Computed values

compound	symmetry	system	functional	remark	bulk elastic modulus [GPa]
Ti₄IrCu	P4/mmm	-	PET-OMat-S (machine-learned potential)	-	142
BaOs₂O₆	P3̄1m	-	PBEsol	-	98
MgHg2MnTe4	P-4m2	-	PET-OMat-S (machine-learned potential)	not the ground state	35
In₃As₂	P3̄m1	-	MACE-MPA-0 (machine-learned potential)	doubtful: it relaxed to a cell whose proportions differ from the given one's by over 8%	31
Cd₂Be₃S₃Se₂	Imm2	-	PET-OMAD-S (machine-learned potential)	-	72
Lu2Mg	P63/mmc	-	HSE06	-	43
Rb₂ZnCl₂Br₂	I4/mmm	-	PBEsol	-	20
In5As2Sb3	R3m	-	PBEsol	-	47
Sr₆SeTe₃S₂	C2	-	PET-MAD-S 1.6 (machine-learned potential)	-	41
MnAlH₆	R3̄	-	PBEsol	-	35
Mg₄CuTl	I422	-	PBEsol	-	49
TaZrCGe	P6̄m2	-	PBEsol	-	190
BaPbGe₂O₆	Fm3̄m	-	PBEsol	-	170
Ba4Ga4AlSi3	I-42m	-	MACE-MPA-0 (machine-learned potential)	-	35
Ga₂Ge₂O₇	C2/m	-	PBEsol	-	156
Y₂SiTe	P4/mmm	-	HSE06	-	69
Rb₂InBiBrCl₅	P1	-	PET-MAD-S 1.6 (machine-learned potential)	-	14
HgZn5S6	C222	-	PBEsol	-	75
CsRbKSb	F4̄3m	-	PBEsol	-	14
AuBiTe₂	R3̄m	-	PBEsol	-	70
Ca2Si3	Immm	-	MACE-MPA-0 (machine-learned potential)	-	63
Y4Pt3Pd	P4/mmm	-	HSE06	-	111
Rb₂BaThS₄	P2/m	-	PBEsol	-	36
TiPd₅Zn	P4/mmm	-	PBEsol	-	164
tantalum(V) oxide	Cmmm	at 3 GPa	PET-OMAD-S (machine-learned potential)	-	235
Ba2SrCaS4	P2/m	-	PBEsol	-	51
AlInSi₂O₇	C2	-	PET-OMAD-S (machine-learned potential)	-	170
Mg₆S₃OSe₂	P1	-	PBEsol	-	60
Mg₂SeTe	P4/mmm	-	PBEsol	-	56
MgCd₂O₃	P3̄m1	-	PBEsol	-	147
WMoPtAl9	P312	-	MACE-MPA-0 (machine-learned potential)	-	152
Y₂CoPtB	P4/mmm	-	PBEsol	-	114